Calculated properties

crystal; space group; system; functional; remark; result
gas-phase abstraction Ru(cod)(CO)3 + H → Ru(cyclo[CH2CH2CHCHCH2CHCHCH])(CO)3 + H2; -; cod: 1,5-cyclooctadiene; ωB97M-V//ωB97X-D3(BJ); this method missed its lab check on activation energies; 298 K activation enthalpy for the doublet channel measured from the separated-reactant asymptote 13.5 kJ mol⁻¹
zinc-blende BP; F-43m; Br on P's site, with the pure elements as reservoirs; hybrid DFT (HSE06); not checked against measurements; "defect formation energy at mid-gap 5.55 eV; favored charge state for the Fermi level at the gap center 1 e; ΔEf(q = +2) with the Fermi energy at the VBM 3.63 eV; ΔEf(q = +1) with the Fermi energy at the VBM 4.57 eV; ΔEf(q = 0) with the Fermi energy at the VBM 6.03 eV"
transition state of the gas-phase ligand metathesis of NiCl2 with GeH4 yielding NiHCl and GeH3Cl; -; along the triplet reaction path; ωB97X-D3(BJ); -; "distance between the Ni and Cl atoms of the bond being broken 2.24 angstrom; Ni-Cl Mayer bond order (breaking bond) 0.63; distance between the Ge and H atoms of the bond being broken 1.90 angstrom; Ge-H Mayer bond order (breaking bond) 0.36; forming Ni–H bond length 1.58 angstrom; Mayer bond order of the incipient Ni···H bond 0.59"
Cu; Fm-3m; Mg-P pair (Mg on Cu's site and P on Cu's site), 108-site supercell; DFT (r2SCAN); -; pair separation r(Mg–P) for the most stable structure identified 2.67 angstrom
ordered ZnSe0.25S0.75; No. 215; substitutional Ca on the Zn site (Ca_Zn), alloy with ordered site occupancies, growth conditions best suited to forming the defect, μ_Ca − μ_Ca(elemental) = -4.63 eV, μ_Zn − μ_Zn(elemental) = -1.7 eV; r2SCAN with HSE06 band edges; not checked against measurements; "ΔEf(q = +2) with the Fermi energy at the VBM 2.10 eV; ΔEf(q = 0) with the Fermi energy at the VBM 1.31 eV; ΔEf(q = -1) with the Fermi energy at the VBM 5.19 eV; ΔEf(q = -2) with the Fermi energy at the VBM 8.38 eV; defect formation energy at mid-gap 1.31 eV"
gas-phase dissociative ionization e⁻ + FeCpMe(CO)2 → FeCp(CO)2 + CH3⁺ + 2 e⁻; -; -; PBE0-D3(BJ)//ωB97X-D3(BJ); not checked against measurements; reaction threshold energy from thermochemistry at 0 K 11.68 eV
amorphous Si3N4 with 4.3 NH2 and 4.3 NH per nm²; -; "band of the Si-N stretch of NH2 bonded to Si (mixed with the wag of NH2 bonded to Si; the lower in wavenumber of 2 such; one mode per cell) at the reacting site before the step N-H* + SiMe3(NMe2) → N-SiMe3* + HNMe2, 1.2 nm² cell"; DFT (PBEsol); "not checked against measurements; one small patch, and a learned potential made the glass"; IR intensity per cell with the field normal to the surface 12 km/mol
Ge(111):Br with one Br per top Ge; -; etch step (*Ge)3GeBr + NH3(g) → (*Ge)3Ge(NH2) + HBr(g) (NH3 replacing Br), cell area 1.25 nm²; rev-vdW-DF2//r2SCAN+rVV10; "not checked against measurements; other bonds change too"; "E_rxn, isolated reactants to isolated products 0.76 eV; ΔE_rxn (separated reactants → adsorbed products, before desorption) 0.43 eV; desorption energy of the product molecule 0.33 eV"
monoclinic ZrO2; P21/c; N on O's site next to Ta on Zr's site, charge +1, spin 1/2, on the O site with 3 Zr at a mean 2.09 Å, about C1 symmetry, nucleus: O with 3 Zr at 2.06 to 2.15 Å, 2.82 Å from the atom with the most spin; hybrid DFT (HSE06); this charge is never the stable one; "smallest-magnitude principal value of the ¹⁷O hyperfine tensor -1.36 MHz; principal component of A(¹⁷O) with the second-largest magnitude -1.55 MHz; principal component of A(¹⁷O) with the largest absolute value -12.9 MHz; core contribution to the ¹⁷O Fermi contact term 3.02 MHz"
Al3Sc (scandium trialuminide); No. 221; Mo replacing Al at the coherent twin interface with (111) twin plane, mirror-type twin boundary, with respect to the same species on its bulk site; PBEsol on rescaled r2SCAN geometries (VASP); not checked against measurements; "E_seg (0.0 Å from the fault midplane, coordinated by 8 Al + 4 Sc) -0.106 eV; E_seg (2.3 Å from the fault midplane, coordinated by 8 Al + 4 Sc) -0.037 eV"
anatase TiO2; I41/amd; N on O's site, net spin 2 μB at charge +3 and 1 μB at charge +2, in a metastable form at charge +3; hybrid DFT (HSE06); "one charge is never the lowest (negative U); such values missed their lab check"; "Franck–Condon relaxation energy in charge state +3 after a vertical transition from charge state +2 1.53 eV; Franck–Condon relaxation energy in charge state +2 after a vertical transition from charge state +3 1.65 eV"
gaseous TaHF4; -; name: tetrafluorohydridotantalum; binary-encounter-Bethe (BEB) theory on G0W0 levels//ωB97X-D3(BJ); not checked against measurements; "total electron ionization cross section at 15 eV 0.142 Å²; total electron ionization cross section at 20 eV 1.43 Å²; total electron ionization cross section at 30 eV 4.18 Å²; total electron ionization cross section at 50 eV 6.99 Å²; total electron ionization cross section at 70 eV 8.24 Å²; total electron ionization cross section at 100 eV 8.80 Å²"